Simulation summary

Compound  Symmetry  Functional  Result
U3Fe2C5  I4/mmm  r2SCAN  largest atomic moment 2.58 μB; magnetisation 0.12 T; size of the spin polarisation at Fermi level 47 %
MnV4O5  Immm  r2SCAN+U  largest atomic moment 4.19 μB; magnetisation 0.00 T; lead of parallel spins over the best other order -252 meV per magnetic atom